TlNp(SO4)2 (C2/m) by r2SCAN meta-GGA → magnetic moment 0.33 μ_B/atom